crystal  symmetry  functional  hole mass (harmonic mean over directions) [m_e]
Ba2SiGeO6  P21  vdW-DF2  5.402